Simulation summary

Calculations on Co at a substitutional site (CoCu) in fcc copper with RPBE (remark: the same calculation in PBEsol missed its lab check) yield an elastic dipole P, with Pij = P δij (positive for expansion of the host) of -0.7 eV. Calculations on (cyclopentadienyl)trimethoxohafnium adsorbed on a full inhibitor layer of acetic acid (bound by AcOH → C2H3O2* + ½ H2; 7.6 per nm²), less one molecule per cell, on bare Ru(0001) (1.57 nm² cell, gas at 10 Pa) with transition-state theory on optB88-vdW//r²SCAN+rVV10 (remark: not checked against measurements; with estimated vibrations) yield a log10 θ_mol,eq (fractional, non-reactive) at 250 °C of -6.1. With a collision-limit estimate on ωB97M-V//PBE0-D3(BJ), we obtain for the gas-phase reaction SiHMe(OEt)2 → SiMe(OEt)2 + H (remark: not checked against measurements) a common logarithm of an upper bound on the high-pressure-limit rate constant in s⁻¹ at 200 °C of -27.8, a common logarithm of an upper bound on the high-pressure-limit rate constant in s⁻¹ at 300 °C of -20.0 and a common logarithm of an upper bound on the high-pressure-limit rate constant in s⁻¹ at 400 °C of -14.5. Calculations on the reaction 1/2 Br2(g) → Br(surface) on initially bare Al(111), after adsorbing 10.9 Br per nm² (0.83 nm² cell) with rev-vdW-DF2//r²SCAN+rVV10 (remark: r2SCAN+rVV10 missed its lab check; a rebuilt layer, which a real surface needn't reach) yield a cumulative average reaction energy up to this coverage, starting from zero of -1.79 eV and a mean reaction energy between 7.3 nm⁻² and this coverage of -1.81 eV. Calculations on a C atom (in C12H14Hf; bonded to 3 C and Hf; one of 2 alike) of the adsorbed product of the step O-H* + O-Hf(MeCp)2(OMe)* → (O)2Hf(MeCp)2* + MeOH (earlier: Hf(MeCp)2Me(OMe) binds at O-H and loses Me as CH4) on amorphous SiO2 with 4.1 OH groups/nm² (coverage 0.69 per nm²) with HSE06 ΔSCF on r²SCAN+rVV10 geometries (remark: not checked against measurements; one small patch, and a learned potential made the glass; the surface is metastable, as it has a lower form; the product may have lower forms) yield a core-level C 1s binding-energy shift (relative to C bonded to 3 C and Hf in gaseous Hf(MeCp)2Me(OMe)) of 0.36 eV. With r2SCAN, we obtain for O_i in a-In-Ga-Zn-O (In:Ga:Zn = 2:3:1) (at a site where it rests at charge 0 as a peroxide ion, with O bonded to In at 2.16 Å, In at 2.26 Å, and O bonded to In at 2.16 Å, In at 2.24 Å) (remark: a learned potential made the glass; not checked against measurements, and a related check on crystals missed; the RPA puts such levels lower in energy; one site in one model) a transition level ε(0/2-) measured down from the CBM of 1.21 eV. Calculations on C2H5 on Al/Ni-terminated NiAl(110) with optB88-vdW//rev-vdW-DF2 (remark: the same calculation in rev-vdW-DF2 missed its lab check) yield a ΔEf [CH4(g)/H2(g) reference] of 1.41 eV. With r²SCAN+rVV10, we obtain for the etch step *WOF + *F → WOF2(g) (the W is an adatom, and takes F from the terrace) on W(110) + 8.0 F nm⁻² (terrace) (1.13 nm² cell) (remark: not checked against measurements; a higher saddle may lie on the way; other bonds change too; the product is barely a minimum; the saddle may be that of another motion) a reverse barrier from the adsorbed products of 0.03 eV. With PBE0-D3(BJ), we obtain for the gas-phase reaction SeMeCl → SeMe + Cl a length of the Se-Cl bond to the dissociating ligand before dissociation of 2.163 Å, a cumulative Wiberg-Mayer bond order of the leaving ligand to the remaining fragment of 0.93, a relaxed force constant of the cleaved bond, before cleavage of 258 N/m, a total Bader charge of the departing ligand in the reactant complex of -0.37 e and an electronic dissociation energy with fragments kept at their geometries in the reactant of 281 kJ mol⁻¹. Calculations on an O atom (in C6H15O3Si; bonded to C and Si; one of 2 alike) of reacted Si(OEt)4 (split into C6H15O3Si (on Mo and O) and C2H5O (on Mo)) on Mo(110), with half a layer of O in threefold hollows (2×1) (coverage 0.89 per nm²) with r²SCAN+rVV10 (remark: other products may be lower) yield an oxygen–carbon bond length of 1.43 Å, an oxygen–silicon bond length of 1.61 Å and a vertical position with respect to the top non-H surface atom prior to adsorption of 2.9 Å. With r²SCAN+rVV10, we obtain for P42/nmc tetragonal ZrO2:(Y,F), Y on 12.5% of cation sites, F on 6.25% of anion sites (stress-free, one quasi-random Zr28Y4O60F4 cell) a volume per cation of 34.38 Å³. With TASK on r²SCAN geometries, we obtain for R3m InGaZnO4 with 11.1% of the In atoms replaced by Ti (1.4×10²¹ cm⁻³) (crystal with Ga and Zn in separate layers, periodic array of neutral dopants, at the undoped r2SCAN lattice, no spin-orbit coupling) (remark: not checked against measurements) a calculated EC − EV of the undoped host of 2.671 eV. With a collision-limit estimate on ωB97M(2)//PBE0-D3(BJ), we obtain for the gas-phase reaction SnF4(thf) → SnF4 + THF (thf: tetrahydrofuran) (remark: not checked against measurements) a common logarithm of an upper bound on the high-pressure-limit rate constant in s⁻¹ at 200 °C of 6.7, a common logarithm of an upper bound on the high-pressure-limit rate constant in s⁻¹ at 300 °C of 8.7 and a common logarithm of an upper bound on the high-pressure-limit rate constant in s⁻¹ at 400 °C of 10.0. With HSE06 ΔSCF on r²SCAN geometries, we obtain for a Ga atom (neighbours O at 1.81, 1.83, 1.84 and 1.89 Å; nearest metal Zn at 3.09 Å; 2.44 Å from the defect) at interstitial H (charge +1; as a hydroxyl; nearest metals Zn at 2.2 Å, Ga at 2.4 Å, In at 2.7 Å, Ga at 2.8 Å and In at 2.9 Å) in amorphous InGaZnO4 (remark: not checked against measurements; a learned potential made the glass; without the cell's charged background, about 0.2 eV higher per unit of positive charge) a gallium 2p core-level binding energy minus its mean value in the film without defects of 0.24 eV. With r²SCAN+rVV10, we obtain for the band of the antisymmetric N-H stretch of weakly hydrogen-bonded NH2 bonded to Al (6 modes per cell) at the reacting site before the step N-H* + HfCl4 → N-HfCl3* + HCl on AlN(10-10) with NH2 and H coadsorbed one per site on all first-layer Al and N atoms respectively (0.9 nm² cell) a lowest harmonic frequency in the band of 3554 cm^-1 and a ν̃_harm of the band's highest-wavenumber component of 3558 cm^-1. With HSE06 on r²SCAN+rVV10 geometries, we obtain for tetragonal (P42/nmc) Hf0.5Zr0.5O2 with Y on 3.12% of the cation sites, Ga on 3.12% of the cation sites and compensating vacancies on 1.56% of the O sites (stress-free, one quasi-random Hf15Zr15YGaO63 cell) (remark: not checked against measurements) a HOMO offset relative to the polar orthorhombic Pca2_1 phase, with levels aligned at the anions of -0.12 eV and an E_CBM − E_CBM(polar Pca21 phase), aligned at the anions of 0.55 eV. Calculations on wurtzite-type Al0.67Sc0.33N with boron substituted on 8.33% of the cation sites ((0001) film at -3% biaxial strain, one quasi-random Al28Sc16B4N48 cell, lowest unconstrained path found for polarization reversal in 48 formula units) with r2SCAN (remark: not checked against measurements) yield a polarization switching barrier of 35.8 meV per formula unit. Calculations on the reaction HCHO* → HCO* + H* on Ru/Si-terminated CsCl-type RuSi(110) with optB88-vdW//rev-vdW-DF2 (remark: the same calculation in rev-vdW-DF2 missed its lab check) yield an activation energy from the adsorbed reactant of 0.70 eV and an apparent activation energy relative to the gas-phase reactant of -0.35 eV. Calculations on the reaction O-H* + Hf(NMe2)4 → O-Hf(NMe2)3* + HNMe2 (Hf(NMe2)4 = tetrakis(dimethylamido)hafnium) at a full inhibitor layer of bis(dimethylamino)dimethylsilane (bound by SiMe2(NMe2)2 + H* → SiC4H12N* + C2H7N; 1.7 per nm²), less one molecule per cell, on amorphous HfO2 with 6.7 OH/nm² (1.19 nm² cell, gas at 10 Pa) with transition-state theory on r²SCAN+rVV10 (remark: not checked against measurements; one patch of a glass that a learned potential made; other bonds change too; with estimated vibrations) yield a log10 of net reaction events per site per second at 150 °C, disregarding competing reactions of 4.1, a log10 of net reaction events per site per second at 250 °C, disregarding competing reactions of 4.1 and a log10 of net reaction events per site per second at 350 °C, disregarding competing reactions of 4.0. Calculations on the gas-phase reaction Ta(NtBu)(NMe2)3 + SiH4 → Ta(NtBu)H(NMe2)2 + SiH3(NMe2) with ωB97M(2)//PBE0-D3(BJ) (remark: not checked against measurements) yield a molar enthalpy of reaction, Δ_rH_m, at 298 K of 50.5 kJ mol⁻¹. With r²SCAN+SOC + Boltzmann transport with a constant mean free path, we obtain for TlPd5P (space group P4/mmm) (r2SCAN structure) (remark: not checked against measurements) a three-axis-averaged transverse orbital Δρ/ρ(0) at Bℓ = 100 T nm (ℓ the mean free path) of 0.96 %, a three-axis-averaged transverse orbital Δρ/ρ(0) at Bℓ = 1000 T nm (ℓ the mean free path) of 39 %, an orbital Δρ/ρ (B ∥ I, three-axis average, Bℓ = 100 T nm) of 0.26 % and an orbital Δρ/ρ (B ∥ I, three-axis average, Bℓ = 1000 T nm) of 10 %. Calculations on one Zn atom on free-standing monolayer h-BN with a single N vacancy (at the transition state for passing through) with r²SCAN+rVV10 yield a h above the central plane of the sheet of 0.93 Å, a Bader partial charge of zinc of 0.35 e, a μ_Zn (Hirshfeld) of 0.07 Bohr magnetons, a net magnetic moment (spin) of 1 Bohr magnetons, a shortest Zn-B distance of 1.90 Å and an energy penalty for distorting the sheet of 4.69 eV. Calculations on Li_i in amorphous MgAl2O4 (charge +1, mean over cells) with r²SCAN+rVV10 on r²SCAN geometries (remark: not checked against measurements; a learned potential made the glass) yield an overall barrier to travel 10 Å from the most stable position of 1.63 eV. Calculations on the aqueous-phase water attack that cleaves the Si-C bond of a low-k carbon-doped oxide model (the Si(OH)3-CH3 cluster) (3 further explicit waters, in pure water, associative path) with DLPNO-CCSD(T)/CBS//B3LYP-D4 plus ωB97M-V/SMD solvation (remark: this method missed its lab check) yield a free energy of activation ΔG_act (25 °C, max. rise from reactants or any prior minimum) of 220.0 kJ mol⁻¹ and a log10 of the pseudo-first-order Eyring rate constant per bond in s⁻¹ at 25 °C in pure water of -25.7.